First-principles data

We ran optB88-vdW//rev-vdW-DF2 on CH3CHCHC(CH3)O* dissociating to CH3CCHC(CH3)O* + H* on Al/Cu-terminated θ-CuAl2(101) (remark: the same calculation in rev-vdW-DF2 missed its lab check) and found that its ETS − EIS, with the adsorbed reactant as initial state is 1.06 eV and its saddle-point energy with respect to the gaseous reactant is -0.78 eV.
When a surface In atom (bonded to 3 P, and to N of the adsorbate; 0.1 Å below the adsorbate-free surface's top heavy atom) beside the adsorbed product of the step Ti(NMe2)4 → Ti(NMe2)3* + NMe2* on clean InP(110) (areal coverage of 0.68 per square nanometer) is calculated with HSE06 ΔSCF on r2SCAN+rVV10 geometries (remark: its lab check passed, but had no case like this; its calibration, in a metal, may not carry over; the product may have lower forms), the EB(In 3d5/2) (adsorbate-free surface E_vac = 0, calibrated to one experimental line) is 448.91 eV.
We ran ωB97X-D3(BJ) on gaseous Hf(OSiH2OSiH2OSiH2(cyclo[C(CH3)CHCHCHCH]))(CH3O)(MeCp)(CH3) and found that its magnitude of the dipole moment is 2.61 D.
When atomically adsorbed hydrogen on N(CH3)2-covered Al3Ta(110) (Al-terminated, initial N(CH3)2 coverage 3.6/nm²) (surface cell area 1.4 nm²) is calculated with rev-vdW-DF2 (remark: this method missed its lab check on clean surfaces), the ΔEf (vs. H2(g)) is -0.32 eV and the change in adsorption energy relative to the clean surface (positive = weaker binding) is -0.38 eV.
We ran binary-encounter-Bethe (BEB) theory on G0W0 levels//ωB97X-D3(BJ) on gaseous InH(NH2) (name: amidohydridoindium) (remark: not checked against measurements) and found that its electron-impact total ionization cross section (TICS) at 50 eV is 7.75 Å², its electron-impact total ionization cross section (TICS) at 70 eV is 8.11 Å², its electron-impact total ionization cross section (TICS) at 100 eV is 7.89 Å², its electron-impact total ionization cross section (TICS) at 200 eV is 6.42 Å², its electron-impact total ionization cross section (TICS) at 500 eV is 3.92 Å² and its electron-impact total ionization cross section (TICS) at 1000 eV is 2.43 Å².
When an O vacancy near the interface of GeO2 on Ge(001) (5.1 Å into the amorphous GeO2 from interface 2, total charge 0, reaction: Ge-Ge + H2O → Ge-OH + H-Ge) is calculated with HISS (remark: one path at one site in one model; may include a change elsewhere in the stack; not checked against measurements), the initial-state energy relative to the isolated neutral site and gas-phase H2O is -0.37 eV, the ΔETS vs. neutral site + H2O(g) is 0.35 eV and the formation energy of the final state from the neutral site and gas-phase H2O is -1.34 eV.
We ran binary-encounter-Bethe (BEB) theory on G0W0 levels//ωB97X-D3(BJ) on gaseous PO2I (name: iododioxophosphorus) (remark: this method missed its lab check) and found that its maximum total ionisation cross section by electron impact is 10.2 Å².
When the complex formed by a Ti-on-Si substitution and a C-on-Si substitution in beta-silicon nitride (M_tot = 0 μ_B at q = -2, M_tot = 1 μ_B at q = -3, metastable state at q = -2) is calculated with r2SCAN + one-dimensional multiphonon theory with HSE06 coupling (remark: it has rearranged away from the named sites; the repulsion is overstated; such values missed their lab check badly, and real capture can be far faster), the direct NMP electron capture cross section, 300 K, charge state -2 is 1.9e-21 cm².
We ran r2SCAN on a V_N carrying 2 extra H atoms near the Si3N4/Si(001) heterointerface (in the amorphous Si3N4, 0.3 Å away from interface 1) (remark: one site in one model; this method missed its lab check) and found that its equilibrium Si-H bond length, charge state +1 is 1.463 angstrom, its harmonic wavenumber of the Si-H stretching vibration for charge state +1 is 2272 cm^-1, its fundamental Si-H stretch frequency (anharmonic), charge state +1 is 2191 cm^-1, its harmonic Si-D stretching-mode wavenumber in the +1 charge state is 1635 cm^-1 and its ν_anh(Si-D), charge +1 is 1593 cm^-1.
When a Na-on-In substitution in bixbyite indium(III) oxide in Ia-3 (charge state -2, S6 symmetry) is calculated with RPBE at r2SCAN's lattice, the interatomic distance d_Na–O from the defect Na, averaged over 6 adjacent O atoms is 2.308 angstrom.
When an oxygen divacancy in ZrSiO4 (zirconium silicate) in I41/amd (charge +1, spin 1/2, about C2v symmetry, nucleus: Si with 4 O at 1.63 to 1.65 Å, 5.47 Å from the atom with the most spin, mean of 2 alike) is calculated with PBEsol on HSE06 geometries, the ∫(ρ↑ − ρ↓) dV over the atom's Voronoi cell is 0.003 electrons.
When the antipolar Pbca phase of ZrO2 with uncompensated oxygen vacancies at 1.56% of the oxygen sites (epitaxially matched to polar-phase (111) at +2% in-plane biaxial strain, oriented to minimize its own energy, Zr32O63 cell) is calculated with LDA (remark: not checked against measurements), the energy difference from the polar Pca2_1 film, E − E_film(Pca2_1) is -6.2 meV per formula unit.
We ran rev-vdW-DF2 on *(CH3)2NNH2 → *CH3N(CH2)NH2 + *H on PF3*-precovered Ru(0001), 2.9 PF3* nm⁻² (surface cell area 1.02 nm²) (remark: this method missed its lab check on clean surfaces' barriers) and found that its ETS − EIS, with the adsorbed reactant as initial state is 0.69 eV and its transition-state energy relative to that on the clean surface, both referenced to the gas phase is -0.19 eV.
We ran r2SCAN on an extra Mn atom in organosilicate glass (SiCOH) with one methyl group to each Si (charge state q = +1, lowest-energy site per supercell, averaged over supercells) (remark: the glass is a bond-switching model) and found that its atoms-in-molecules (AIM) charge on Mn is 0.90 e and its net spin moment is 6 μ_B.
When the second transition state in the aqueous cleavage of the Si-N bond of Si(NH2)2(OH)-N(SiH3)2 (a cluster model of silicon nitride) by water (helped by NH3) (3 further explicit waters, etchant at 1 mol/L, associative path; at this point: Si-N breaks) is calculated with B3LYP-D4/C-PCM, the Si-N bond distance (bond to the leaving group) is 2.870 angstrom and the imaginary-mode frequency νi (magnitude) is 78 cm^-1.
When a kink in the [1-11]-directed step bounding the (110) terrace of RuAl (ruthenium aluminide) in Pm-3m (unreconstructed (10 7 -2) vicinal, kink spacing 12.0 Å, terrace width 8.9 Å, kink with 0.5 excess Al atoms relative to bulk and terraces, averaged over Ru atoms with 8 neighbours within 3.09 Å) is calculated with PBEsol, the outward displacement from the bulk position normal to the vicinal surface is -0.13 angstrom, the average bond length change relative to bulk is -2.2 % and the εd − EF (occupied states only) is -1.73 eV.